| formula | symmetry | theory | volume [A^3/atom] |
|---|---|---|---|
| RuCo2Si6 | P-3m1, #164 | PET-OMat-S (machine-learned potential) | 13.6 |
| Zn6SiGeO2 | Imm2, #44 | DFT (PBE) | 15.5 |